First-principles data

SbBSeS$_3$ (space group Pbca) / r²SCAN+rVV10 / volume: 24.4 Å³/atom